Simulation summary

[DFT-PBEsol] LiBaSH (space group P4/nmm): electron effective mass m* = 0.41 m₀
[DFT-r2SCAN] BaCu2Sn (space group R-3m) (remark: doubtful): intraband plasma energy for polarisation parallel to the c axis = 2.456 eV